Relaxed structures from a DFT study of Be on Ga's site at the perfect screw dislocation in GaAs (F-43m)

They can include metastable forms and reference structures, such as a clean host or a free molecule. Learned potentials proposed many of the starting structures, and made any amorphous part.

The defect in the dipole's cell (As288BeGa287, charge -1), relaxed in r2SCAN:
576
Lattice="21.2493 -19.6576 2.0034 20.655 19.6576 -2.0062 0 0 16.0337" pbc="T T T"
Ga 30.107 10.23 -0.974
As 27.777 9.461 -0.757
Ga 13.84 6.896 -0.677
As 13.842 9.347 -0.747
As 25.468 6.178 -0.565
Ga 16.155 10.182 -0.597
Ga 23.125 10.259 -0.569
As 16.151 12.635 -0.562
Ga 25.429 13.556 -0.594
As 18.512 6.124 -0.505
Ga 20.824 6.964 -0.488
As 20.811 9.42 -0.53
As 23.114 12.717 -0.508
Ga 18.458 13.475 -0.473
Ga 18.544 3.671 -0.361
As 18.434 15.928 -0.327
Ga 20.732 16.782 -0.296
Ga 40.724 0.398 0.025
As 20.66 19.231 -0.032
Ga 5.787 0.484 0.11
Ga 30.034 0.503 0.266
As 25.721 -3.655 0.378
Ga 14.124 -2.954 0.38
Ga 28.053 -2.826 0.433
As 5.688 2.924 0.383
Ga 35.965 3.593 0.431
As 33.662 2.708 0.6
Ga 8.003 3.701 0.617
As 11.854 -3.882 0.691
As 8.01 6.167 0.73
As 30.41 -6.928 0.823
Ga 11.811 -6.298 0.771
Ga 31.288 6.948 0.903
As 10.335 9.41 0.977
As 31.292 9.408 0.98
As 9.46 -6.971 1.117
Ga 10.33 6.95 1.059
Ga 32.706 -6.071 1.181
As 32.642 -3.591 1.16
As 28.945 6.238 1.21
Ga 12.663 10.195 1.202
As 12.728 2.786 1.329
Ga 28.962 3.81 1.281
Ga 26.618 10.276 1.29
As 15.018 6.093 1.374
Ga 24.306 6.995 1.447
As 17.324 9.379 1.425
As 24.297 9.452 1.419
As 26.617 12.739 1.362
Ga 14.972 13.455 1.426
Ga 7.039 -2.767 1.527
Ga 15.033 3.636 1.52
As 21.994 6.154 1.524
Ga 17.334 6.924 1.475
Ga 19.637 10.217 1.475
As 19.624 12.672 1.525
Ga 21.933 13.513 1.522
As 4.738 -3.641 1.584
Ga 34.973 -2.944 1.569
As 26.668 2.9 1.575
As 10.712 -0.567 1.659
As 19.714 2.85 1.681
Ga 22.019 3.697 1.665
As 21.896 15.966 1.68
As 34.883 -0.49 1.9
Ga 12.947 0.371 1.917
Ga 26.619 0.43 1.896
As 17.506 -0.453 2.023
As 24.347 -0.399 1.981
Ga 2.28 0.438 2.003
Ga 19.801 0.402 1.969
Ga 37.202 0.366 2.002
As 6.956 -0.332 2.094
As 20.005 -16.808 2.292
Ga 22.306 -15.954 2.306
As 22.207 -3.692 2.283
Ga 17.574 -2.904 2.273
Ga 24.515 -2.84 2.316
As 22.283 -13.499 2.443
As 19.924 -6.989 2.439
Ga 22.236 -6.145 2.441
As 15.271 -3.752 2.402
As 37.164 2.81 2.386
Ga 4.532 3.732 2.405
Ga 17.62 -12.749 2.49
Ga 24.595 -12.66 2.515
As 17.618 -10.289 2.541
As 24.595 -10.202 2.544
Ga 19.932 -9.446 2.489
Ga 15.281 -6.206 2.537
As 15.305 -13.594 2.59
As 26.915 -6.902 2.6
As 29.275 -3.626 2.604
Ga 10.612 -2.914 2.611
Ga 26.909 -9.355 2.674
As 9.176 3.015 2.719
Ga 32.477 3.625 2.733
Ga 12.966 -9.48 2.758
As 12.97 -7.029 2.772
Ga 29.249 -6.09 2.772
As 32.476 6.095 2.833
Ga 30.045 0.587 2.873
Ga 30.113 10.244 3.037
Ga 9.075 0.61 3.065
As 11.523 6.113 3.133
As 33.91 -7.012 3.179
Ga 8.289 -6.101 3.186
As 30.131 2.993 3.244
Ga 11.525 3.646 3.227
Ga 31.6 -2.929 3.297
Ga 13.841 6.927 3.333
Ga 27.787 6.999 3.27
As 13.828 9.388 3.262
As 27.785 9.458 3.266
As 8.314 -3.63 3.36
As 25.47 6.184 3.445
Ga 16.15 10.194 3.41
Ga 23.122 10.251 3.44
As 16.14 12.649 3.445
Ga 25.426 13.547 3.407
As 18.505 6.112 3.503
Ga 20.818 6.956 3.518
As 20.808 9.412 3.477
As 23.112 12.707 3.498
Ga 18.451 13.484 3.536
As 36.204 -3.75 3.553
Ga 3.541 -2.835 3.648
As 16.22 2.812 3.585
Ga 18.533 3.657 3.649
Ga 25.496 3.727 3.562
Ga 38.505 -2.909 3.69
As 23.19 2.885 3.687
As 18.417 15.939 3.683
Ga 20.718 16.789 3.717
As 38.45 -0.456 3.944
As 27.923 -0.337 3.876
As 3.385 -0.395 3.99
As 20.965 -0.425 3.997
Ga 16.267 0.373 3.966
Ga 23.246 0.435 3.968
Ga 33.894 0.358 4.048
Ga 40.741 0.399 4
As 20.632 19.238 3.994
As 13.938 -0.482 4.068
Ga 5.652 0.44 4.075
As 23.479 -16.771 4.286
Ga 18.819 -16.003 4.327
As 18.743 -3.727 4.291
Ga 21.046 -2.874 4.26
As 31.667 -0.586 4.3
Ga 18.764 -6.181 4.438
As 25.699 -3.639 4.389
Ga 14.08 -2.927 4.388
Ga 28.007 -2.773 4.442
As 5.709 2.908 4.393
As 18.799 -13.545 4.473
As 25.762 -13.472 4.525
Ga 21.111 -12.699 4.455
As 21.105 -10.241 4.496
Ga 23.421 -9.399 4.531
As 16.454 -7.023 4.527
As 23.414 -6.941 4.472
Ga 35.978 3.627 4.455
Ga 14.143 -12.768 4.64
Ga 16.456 -9.478 4.562
Ga 25.732 -6.097 4.559
As 33.677 2.778 4.64
Ga 28.075 -12.649 4.696
As 14.145 -10.314 4.711
As 28.078 -10.199 4.702
As 11.745 -3.663 4.677
Ga 7.997 3.836 4.678
As 30.414 -6.964 4.846
Ga 11.76 -6.149 4.772
As 7.988 6.257 4.755
Ga 30.405 -9.415 4.932
Ga 31.284 6.932 4.903
As 10.339 9.416 4.991
As 31.289 9.396 4.982
As 9.451 -6.948 5.134
Ga 10.334 6.96 5.068
Ga 32.769 -6.292 5.192
As 28.965 6.153 5.234
As 32.8 -3.879 5.265
Ga 28.965 3.683 5.345
Ga 12.666 10.19 5.252
Ga 26.606 10.284 5.295
As 12.721 2.737 5.367
As 15.011 6.079 5.378
As 17.322 9.376 5.428
As 24.293 9.446 5.429
As 26.601 12.737 5.373
Ga 7.058 -2.81 5.501
Ga 15.029 3.613 5.535
As 21.989 6.154 5.532
Ga 17.328 6.918 5.482
Ga 24.301 6.988 5.458
Ga 19.637 10.217 5.481
As 19.627 12.674 5.528
Ga 14.978 13.447 5.451
Ga 21.939 13.518 5.526
As 4.744 -3.657 5.584
Ga 35.069 -2.963 5.584
As 26.646 2.917 5.586
Ga 9.04 0.557 5.672
As 19.714 2.849 5.685
Ga 22.019 3.7 5.668
As 21.905 15.974 5.681
As 35.136 -0.511 5.931
Ga 19.785 0.399 5.946
Ga 26.756 0.475 5.86
As 17.501 -0.461 5.97
As 6.832 -0.389 6.025
As 24.446 -0.382 5.986
Ga 2.272 0.437 6.049
Ga 37.375 0.37 6.016
Ga 12.852 0.331 6.131
As 20.004 -16.81 6.294
Ga 22.306 -15.961 6.309
As 22.215 -3.682 6.302
Ga 17.566 -2.909 6.267
Ga 24.522 -2.826 6.341
As 22.286 -13.505 6.449
As 15.265 -3.761 6.382
As 37.193 2.808 6.387
Ga 4.528 3.731 6.387
Ga 17.627 -12.736 6.502
Ga 24.597 -12.662 6.524
Ga 19.937 -9.438 6.501
As 19.93 -6.981 6.453
Ga 15.278 -6.215 6.532
Ga 22.243 -6.138 6.455
As 15.315 -13.571 6.61
As 17.624 -10.278 6.555
As 24.59 -10.208 6.551
As 26.903 -6.927 6.604
As 29.227 -3.652 6.592
Ga 12.961 -9.485 6.731
Ga 26.909 -9.383 6.678
As 12.96 -7.029 6.718
As 9.17 2.871 6.652
Ga 29.226 -6.108 6.778
Ga 10.61 -3.015 6.824
Ga 32.433 3.634 6.78
As 32.46 6.101 6.849
As 31.648 -0.595 6.901
Ga 30.108 10.229 7.043
As 10.697 -0.589 7.081
As 11.508 6.105 7.138
Ga 8.268 -6.109 7.207
Ga 31.569 -3.02 7.164
Ga 11.48 3.643 7.203
Ga 27.777 7.012 7.246
As 33.911 -7.018 7.268
As 30.126 2.858 7.332
Ga 13.839 6.896 7.341
As 13.84 9.35 7.275
As 27.778 9.461 7.259
As 8.272 -3.651 7.401
Ga 16.155 10.181 7.42
Ga 23.125 10.259 7.447
Ga 25.43 13.556 7.422
As 18.512 6.124 7.512
As 25.469 6.176 7.452
Ga 20.824 6.963 7.529
As 20.811 9.419 7.486
As 16.151 12.634 7.457
As 23.114 12.717 7.509
Ga 18.458 13.475 7.544
As 36.208 -3.759 7.605
Ga 3.555 -2.827 7.649
As 16.243 2.818 7.6
Ga 25.49 3.719 7.6
Ga 38.505 -2.911 7.72
As 23.181 2.885 7.694
Ga 18.544 3.671 7.656
As 18.429 15.929 7.696
Ga 20.729 16.781 7.723
Ga 33.8 0.316 7.857
Ga 23.237 0.433 7.942
As 38.444 -0.463 8.02
As 3.483 -0.382 8.003
As 20.939 -0.421 7.99
As 27.794 -0.395 7.967
Ga 16.43 0.381 7.97
Ga 40.724 0.399 8.042
As 20.658 19.231 7.987
As 14.188 -0.503 8.055
Ga 5.786 0.484 8.128
As 23.472 -16.769 8.298
Ga 18.834 -15.992 8.336
As 18.727 -3.72 8.297
Ga 21.032 -2.87 8.267
Ga 30.006 0.541 8.336
Ga 18.754 -6.176 8.446
As 25.707 -3.656 8.404
Ga 14.124 -2.954 8.397
As 5.687 2.924 8.4
Ga 35.977 3.603 8.447
As 18.808 -13.539 8.48
As 25.764 -13.471 8.537
Ga 21.117 -12.697 8.462
As 21.109 -10.242 8.504
Ga 23.422 -9.401 8.542
As 16.441 -7.015 8.536
As 23.414 -6.947 8.482
Ga 28.028 -2.817 8.505
Ga 16.447 -9.473 8.573
Ga 25.731 -6.11 8.572
As 33.672 2.728 8.618
Ga 8.003 3.7 8.635
Ga 14.13 -12.751 8.653
Ga 28.071 -12.627 8.741
As 14.125 -10.286 8.72
As 28.077 -10.179 8.729
As 11.854 -3.882 8.708
As 8.009 6.165 8.748
Ga 11.812 -6.298 8.788
Ga 30.411 -9.404 8.946
As 30.405 -6.943 8.855
Ga 31.288 6.95 8.92
As 10.335 9.406 9
As 31.292 9.41 8.997
As 9.46 -6.971 9.134
Ga 10.33 6.947 9.078
Ga 32.713 -6.139 9.219
As 28.943 6.247 9.231
Ga 12.663 10.19 9.232
As 32.687 -3.66 9.328
As 12.728 2.786 9.346
Ga 28.955 3.822 9.305
Ga 26.618 10.276 9.307
As 15.018 6.094 9.391
As 17.324 9.379 9.442
As 24.297 9.452 9.436
As 26.617 12.739 9.378
Ga 14.975 13.454 9.446
Ga 7.039 -2.768 9.543
Ga 15.033 3.636 9.537
As 21.994 6.154 9.541
Ga 17.334 6.924 9.492
Ga 24.306 6.995 9.464
Ga 19.637 10.217 9.492
As 19.624 12.672 9.543
Ga 21.933 13.513 9.538
As 4.738 -3.641 9.6
Ga 35.021 -2.934 9.605
As 26.667 2.898 9.595
As 10.712 -0.567 9.675
As 19.714 2.85 9.697
Ga 22.019 3.697 9.682
As 21.896 15.966 9.697
As 34.878 -0.487 9.928
Ga 12.947 0.371 9.933
Ga 26.619 0.425 9.922
As 17.506 -0.452 10.039
As 24.346 -0.401 10
Ga 2.279 0.438 10.021
Ga 19.801 0.402 9.986
Ga 37.203 0.368 10.025
As 6.956 -0.332 10.111
As 20.005 -16.808 10.309
Ga 22.307 -15.953 10.323
As 22.206 -3.691 10.305
Ga 17.574 -2.904 10.29
Ga 24.515 -2.841 10.349
As 15.271 -3.752 10.419
As 37.165 2.811 10.404
Ga 4.532 3.733 10.422
As 22.283 -13.499 10.46
Ga 17.623 -12.746 10.507
Ga 24.595 -12.659 10.532
Ga 19.933 -9.445 10.507
As 19.924 -6.988 10.457
Ga 22.236 -6.144 10.461
As 15.308 -13.588 10.607
As 17.619 -10.287 10.558
As 24.594 -10.202 10.561
As 26.915 -6.901 10.621
Ga 15.281 -6.206 10.554
As 29.276 -3.622 10.643
Ga 10.612 -2.914 10.627
Ga 26.908 -9.354 10.694
As 9.176 3.015 10.736
Ga 12.966 -9.479 10.775
As 12.97 -7.028 10.789
Ga 29.249 -6.088 10.805
Ga 32.478 3.628 10.759
Ga 30.036 0.59 10.946
As 32.477 6.097 10.851
Ga 9.075 0.61 11.082
Ga 30.113 10.245 11.054
As 33.911 -7.017 11.227
Ga 8.289 -6.102 11.203
Ga 11.525 3.646 11.245
As 11.523 6.112 11.152
As 30.131 3.002 11.264
Ga 27.784 7.004 11.291
As 13.83 9.385 11.285
As 27.785 9.461 11.284
As 8.314 -3.63 11.377
Ga 31.583 -2.93 11.431
Ga 13.841 6.925 11.352
Ga 16.151 10.194 11.428
Ga 25.426 13.547 11.423
As 18.506 6.112 11.52
As 25.469 6.184 11.463
Ga 20.818 6.956 11.535
As 20.809 9.412 11.494
Ga 23.122 10.251 11.456
As 16.141 12.648 11.465
As 23.113 12.707 11.515
As 36.197 -3.754 11.6
As 16.22 2.811 11.601
Ga 25.495 3.728 11.581
Ga 18.45 13.483 11.553
Ga 38.499 -2.91 11.719
Ga 3.541 -2.835 11.664
As 23.189 2.885 11.705
Ga 18.532 3.657 11.666
As 18.419 15.938 11.704
Ga 20.719 16.789 11.734
As 27.915 -0.357 11.9
As 38.447 -0.457 11.966
As 3.385 -0.395 12.007
As 20.965 -0.424 12.014
Ga 16.267 0.372 11.983
Ga 23.246 0.435 11.987
Ga 40.739 0.399 12.018
As 20.632 19.238 12.01
As 13.938 -0.482 12.085
Ga 5.652 0.441 12.092
Ga 33.882 0.351 12.089
As 23.479 -16.771 12.303
Ga 18.821 -16.002 12.345
As 18.741 -3.727 12.308
Ga 21.043 -2.874 12.279
As 25.717 -3.635 12.412
Ga 14.08 -2.926 12.404
As 31.657 -0.583 12.374
As 5.709 2.909 12.41
As 18.799 -13.544 12.49
As 25.762 -13.472 12.543
Ga 21.111 -12.698 12.473
As 21.106 -10.241 12.513
Ga 23.421 -9.397 12.549
As 16.454 -7.022 12.544
As 23.415 -6.94 12.489
Ga 18.763 -6.181 12.455
Ga 28.044 -2.797 12.531
Ga 35.979 3.626 12.474
Ga 16.457 -9.478 12.58
Ga 25.732 -6.091 12.582
Ga 14.144 -12.766 12.658
Ga 28.075 -12.647 12.714
As 14.146 -10.313 12.728
As 28.078 -10.197 12.72
As 11.745 -3.662 12.694
As 33.679 2.776 12.66
Ga 7.997 3.837 12.695
Ga 11.759 -6.148 12.789
As 7.988 6.258 12.771
As 30.415 -6.958 12.87
Ga 31.284 6.933 12.922
Ga 30.403 -9.407 12.951
As 10.339 9.42 13.008
As 31.288 9.396 13
Ga 10.334 6.965 13.084
As 9.451 -6.948 13.151
Ga 32.76 -6.24 13.221
As 28.964 6.154 13.252
Ga 12.664 10.201 13.27
Ga 26.605 10.286 13.313
As 32.715 -3.844 13.431
As 12.722 2.736 13.384
Ga 28.965 3.684 13.367
As 15.013 6.076 13.395
As 17.323 9.376 13.445
As 24.293 9.447 13.446
As 26.6 12.739 13.39
Ga 7.059 -2.81 13.517
As 21.988 6.155 13.549
Ga 17.329 6.918 13.499
Ga 24.3 6.989 13.475
Ga 19.637 10.216 13.497
As 19.628 12.673 13.545
Ga 14.972 13.452 13.468
Ga 21.939 13.518 13.543
As 4.745 -3.657 13.6
Ga 35.009 -2.979 13.617
As 26.646 2.917 13.602
Ga 15.03 3.612 13.553
Ga 9.04 0.557 13.689
As 19.713 2.85 13.702
Ga 22.018 3.701 13.685
As 21.909 15.974 13.696
Ga 26.757 0.475 13.88
As 17.501 -0.461 13.987
As 35.13 -0.522 13.96
As 6.832 -0.389 14.041
As 24.447 -0.383 14.004
Ga 19.784 0.399 13.963
Ga 37.363 0.367 14.037
Ga 12.852 0.331 14.148
Ga 2.272 0.438 14.066
As 20.004 -16.81 14.313
Ga 22.306 -15.96 14.326
As 22.216 -3.682 14.318
Ga 17.564 -2.909 14.284
As 15.264 -3.761 14.399
Ga 24.525 -2.829 14.356
As 37.19 2.805 14.406
Ga 4.529 3.732 14.404
As 22.287 -13.503 14.466
Ga 17.627 -12.736 14.52
Ga 24.598 -12.657 14.541
Ga 19.937 -9.438 14.518
As 19.929 -6.982 14.47
Ga 15.277 -6.215 14.549
Ga 22.243 -6.137 14.471
As 15.315 -13.571 14.628
As 17.624 -10.278 14.572
As 24.595 -10.202 14.568
As 26.917 -6.912 14.619
As 29.36 -3.6 14.612
Ga 12.961 -9.485 14.749
Ga 26.915 -9.369 14.694
As 12.96 -7.029 14.736
As 9.171 2.871 14.668
Ga 29.233 -6.047 14.786
Ga 10.61 -3.014 14.841
Ga 32.434 3.631 14.799
As 32.46 6.099 14.866
As 31.649 -0.764 14.961
Be 31.562 -3.009 15.146
As 10.697 -0.589 15.098
Ga 8.268 -6.109 15.224
Ga 11.48 3.644 15.219
As 11.508 6.106 15.153
As 33.906 -7.011 15.285
As 30.133 2.839 15.341
Ga 27.777 7.013 15.264
As 8.272 -3.651 15.417
As 36.204 -3.757 15.62
As 16.244 2.818 15.617
Ga 25.489 3.721 15.616
Ga 38.498 -2.913 15.736
Ga 3.557 -2.827 15.665
As 23.18 2.885 15.71
Ga 33.751 0.28 15.871
As 38.446 -0.464 16.035
As 3.484 -0.382 16.019
As 20.938 -0.42 16.007
As 27.795 -0.394 15.981
Ga 16.43 0.381 15.987
Ga 23.237 0.433 15.957
As 14.188 -0.504 16.072
As 23.472 -16.768 16.315
As 18.726 -3.721 16.314
Ga 21.03 -2.87 16.281
Ga 18.831 -15.994 16.354
As 18.807 -13.54 16.497
Ga 21.116 -12.697 16.478
As 21.109 -10.242 16.52
As 23.415 -6.947 16.498
Ga 18.753 -6.177 16.463
As 25.765 -13.469 16.554
Ga 16.446 -9.474 16.59
Ga 23.423 -9.4 16.557
As 16.441 -7.016 16.553
Ga 25.732 -6.107 16.581
Ga 14.129 -12.753 16.671
As 14.125 -10.287 16.737
As 28.081 -10.174 16.743
Ga 28.073 -12.622 16.756
Ga 30.413 -9.387 16.958
